Computed values

crystal	space group	theory	calculated band gap [eV]
ScAu4Al	F-43m	DFT (LDA)	0.00